Computed values

Crystal  Space group  System  Method  Remark  Result
CsYHgSe₃  #63  +2% (001) biaxial strain  r2SCAN  -  average electron effective mass 0.27 m_e
Ge2ZrTiO6  R3m  -  PBEsol  -  hole effective mass m_h* harmonically averaged over directions 1.394 m_e; total energy with respect to the Pmm2 structure -111.2 meV/atom
Mn₆ZnGeC₂  #123  +0.5% uniaxial deformation along [001]  AM05  -  D(E) averaged from about 0.2 eV below to about 0.2 eV above E_F 0.769 states/eV per atom; electron spin polarization in an energy window around E_F -31.49 %; largest single-site spin moment (m_max) 1.804 Bohr magnetons
Sn₃Se₂Te  #164  +0.75% (0001) biaxial strain  SevenNet-0 (machine-learned potential)  -  min. optical phonon freq. at Γ (imag. as negative) -42.66 cm-1
zinc-blende GaN  F-43m  +1.5% biaxial strain in the (001) plane, other dimensions held  PBE  -  nearest-neighbor distance averaged over all atoms 1.989 Å; shortest center-to-vertex distance in the N coordination polyhedron 1.989 Å; longest N–X distance (X = first-shell neighbor) 1.989 Å
Rb₂CdHfSe₄  #187  +0.75% (0001) biaxial strain  SCAN  doubtful  D(E) averaged from about 0.2 eV below to about 0.2 eV above E_F 0.541 states/eV per atom
EuGe2-type BaSi₂  -  -4.5% biaxial strain in (0001), no Poisson relaxation  r2SCAN  -  D(E) averaged from about 0.2 eV below to about 0.2 eV above E_F 0.278 states/eV per atom; average electron speed at the Fermi level 5.864 10⁵ m/s; E_strained − E_unstrained 57.34 meV/atom; mean in-plane normal stress in the tension-positive convention -8.862 GPa
HfZr₂NbO₈  #115  -1.5% (110) biaxial strain  PBEsol  -  lattice strain Δd/d_0 of the (110) planes 0.737 %